When Cd2HgZnTe2SeS (No. 25) is calculated with DFT-LDA (remark: doubtful: it includes the strain energy of another functional's geometry), the energy of mixing from Cd2HgZnSe3S and Cd2HgZnTe3S in the Pmm2 structure is 17.14 meV/atom.